| compound | space group | functional | V/N [Å^3/atom] |
|---|---|---|---|
| Ni3 Pt1 Zn4 | P4/mmm, no. 123 | DFT-r2SCAN | 12.2 |